r²SCAN run on CoGa2Se4 [I-4] finished: magnetic moment per atom = 0.00 μB/atom